Zr2IrNi (space group Amm2) / r2SCAN / density 10.21 g/cm³ / mean distance to the nearest neighbour 2.722 Å / lattice constant a 4.184 Å / lattice constant b 3.344 Å / lattice constant c 10.07 Å / mean distance from the Ir site to its 9 nearest neighbours 2.759 Å
monoclinic Pb6CdSnSe8 (space group P2/m) / r2SCAN / density 7.701 g/cm³ / mean distance to the nearest neighbour 2.994 Å / lattice constant a 7.486 Å / lattice constant b 4.313 Å / lattice constant c 14.29 Å / β of the conventional cell 100.1 °
monoclinic Ca3MgGe6 (space group Pm) / r2SCAN / density 3.632 g/cm³ / mean distance to the nearest neighbour 2.636 Å / lattice constant a 6.719 Å / lattice constant b 4.299 Å / lattice constant c 9.187 Å / β of the conventional cell 91.19 °
hexagonal La4InGaN2 (space group P-6m2) / PBEsol / density 6.692 g/cm³ / mean distance to the nearest neighbour 2.761 Å / lattice constant a 3.652 Å / lattice constant c 16.50 Å / mean distance from the La site to its 3 nearest neighbours 2.547 Å
Mg4RuAu3 (space group P4/mmm) / r2SCAN / density 9.793 g/cm³ / mean distance to the nearest neighbour 2.774 Å / lattice constant a 3.251 Å / lattice constant c 12.66 Å / mean distance from the Au site to its first shell of neighbours 2.955 Å
CdAu5P (space group P4/mmm) / PBEsol / density 15.17 g/cm³ / mean distance to the nearest neighbour 2.669 Å / lattice constant a 4.201 Å / lattice constant c 6.996 Å / mean distance from the Cd site to its 12 nearest neighbours 2.931 Å
PtAg2Au2 (space group Cm) / r2SCAN / density 15.83 g/cm³ / mean distance to the nearest neighbour 2.854 Å / lattice constant a 9.065 Å / lattice constant b 4.097 Å / lattice constant c 6.402 Å / β of the conventional cell 134.8 °
tetragonal EuLiTeF (space group P4/nmm) / PBEsol / density 6.126 g/cm³ / mean distance to the nearest neighbour 2.614 Å / lattice constant a 4.207 Å / lattice constant c 9.357 Å / mean distance from the Li site to its 8 nearest neighbours 2.856 Å
cubic Y2Zr6SO (space group Fm-3m) / r2SCAN / density 5.816 g/cm³ / mean distance to the nearest neighbour 2.501 Å / lattice constant a 9.594 Å / mean distance from the Y site to its 12 nearest neighbours 3.396 Å
tetragonal La2SiO2 (space group I4/mmm) / r2SCAN / density 5.043 g/cm³ / mean distance to the nearest neighbour 2.603 Å / lattice constant a 3.970 Å / lattice constant c 14.12 Å / mean distance from the Si site to its 20 nearest neighbours 3.857 Å
MoNi7 (space group Fm-3m), -1.5% biaxial strain in the (001) plane / r2SCAN / density 9.584 g/cm³ / mean distance to the nearest neighbour 2.466 Å / shortest distance from Mo to its first shell of neighbours 2.466 Å / longest distance from Mo to its first shell of neighbours 2.510 Å / strain normal to the (001) plane 1.931 %
tetragonal ordered CdSe0.5Te0.5 (space group P4/nmm) / r2SCAN+rVV10 / density 7.045 g/cm³ / mean distance to the nearest neighbour 2.823 Å / lattice constant a 4.153 Å / lattice constant c 11.79 Å / mean distance from the Cd site to its 3 nearest neighbours 2.890 Å
cubic PtLi7 (space group Fm-3m), +3% isotropic strain within the (001) plane / r2SCAN / density 3.251 g/cm³ / longest distance from Li to its first shell of neighbours 2.882 Å / strain normal to the (001) plane -5.276 %
orthorhombic MnFe4Co3 (space group Pmm2) / PBEsol (remark: doubtful) / density 9.334 g/cm³ / mean distance to the nearest neighbour 2.388 Å / lattice constant a 2.428 Å / lattice constant b 7.888 Å / lattice constant c 4.227 Å / mean distance from the Co site to its 12 nearest neighbours 2.434 Å
Mn16PbGe (space group C2/m) / r2SCAN / density 9.416 g/cm³ / mean distance to the nearest neighbour 2.317 Å / lattice constant a 8.370 Å / lattice constant b 7.608 Å / lattice constant c 7.071 Å / β of the conventional cell 114.8 °
Cu3Ag (space group P63/mmc) / r2SCAN / density 9.539 g/cm³ / mean distance to the nearest neighbour 2.571 Å / lattice constant a 5.297 Å / lattice constant c 4.277 Å / mean distance from the Ag site to its 12 nearest neighbours 2.657 Å
TaReTe4 (space group Pmmn) / rev-vdW-DF2 / density 9.413 g/cm³ / mean distance to the nearest neighbour 2.726 Å / lattice constant a 3.571 Å / lattice constant b 14.09 Å / lattice constant c 6.154 Å / mean distance from the Ta site to its 10 nearest neighbours 3.080 Å
hexagonal Ta2SiC (space group P63/mmc) / r2SCAN / density 12.13 g/cm³ / mean distance to the nearest neighbour 2.315 Å / lattice constant a 3.220 Å / lattice constant c 12.25 Å / mean distance from the Ta site to its 3 nearest neighbours 2.208 Å
tetragonal PtNi2CuTi4 (space group P4mm) / r2SCAN / density 8.378 g/cm³ / mean distance to the nearest neighbour 2.618 Å / lattice constant a 2.883 Å / lattice constant c 13.53 Å / mean distance from the Ti site to its first shell of neighbours 2.805 Å
monoclinic Pt2Ru2GeSi3 (space group Pm) / r2SCAN / density 10.72 g/cm³ / mean distance to the nearest neighbour 2.416 Å / lattice constant a 5.663 Å / lattice constant b 3.218 Å / lattice constant c 6.370 Å / β of the conventional cell 90.19 °
tetragonal Ca2LaInSi (space group I4mm) / r2SCAN / density 4.048 g/cm³ / mean distance to the nearest neighbour 2.959 Å / lattice constant a 4.671 Å / lattice constant c 13.61 Å / mean distance from the Ca site to its 8 nearest neighbours 3.222 Å
tetragonal CuAlTiSe4 (space group I-4) / HSE06 / density 4.417 g/cm³ / mean distance to the nearest neighbour 2.403 Å / lattice constant a 5.613 Å / lattice constant c 10.84 Å / mean distance from the Cu site to its 4 nearest neighbours 2.454 Å
orthorhombic HfSiO4 (hafnium silicate) (space group Cmmm) / PBEsol / density 7.414 g/cm³ / mean distance to the nearest neighbour 1.848 Å / lattice constant a 6.329 Å / lattice constant b 6.501 Å / lattice constant c 2.945 Å / mean distance from the Hf site to its 6 nearest neighbours 2.049 Å; vs experiment: HfSiO4 (hafnon, zircon type, I41/amd): density 7 g/cm³
cubic Ba2CdSeO6 (space group Fm-3m) / PBEsol / density 6.896 g/cm³ / mean distance to the nearest neighbour 2.084 Å / lattice constant a 8.150 Å / mean distance from the Cd site to its 6 nearest neighbours 2.244 Å